Simulation summary

r²SCAN+DMFT at 600 K with a fixed double counting predicts that monoclinic Ni<sub>2</sub>Pd<sub>11</sub>Sb<sub>2</sub> [C2/m] (double counting: fixed, bands: r2scan, kelvin: 600) has a minimum of the magnetic-ion character at the VBM and at the CBM (DMFT, 0 if gapless or if the gap is set by a wide band) of 0.00 %.
RPBE against the same mixture relaxed again gives cubic Ta<sub>2</sub>Ni<sub>3</sub>CuGa<sub>2</sub> [Pn-3m] (compare: mixture) an E<sub>RPBE</sub>(compound) − E<sub>RPBE</sub>(competing-phase mixture) of 65 meV atom⁻¹.
r2SCAN predicts that orthorhombic SrMo<sub>2</sub>O<sub>6</sub> [Pnma] has an atomic volume of 12.9 Å³/atom.
r²SCAN+rVV10 gives triclinic Ga<sub>2</sub>RuO<sub>5</sub>(O<sub>2</sub>) [P1] an atomic volume of 11.6 Å³/atom.